Q: What does vdW-DF-cx give for HgCd₂Mg₂Te₂Se₃ in P1?
A: The hole effective mass mh* harmonically averaged over directions is 0.260 m_0.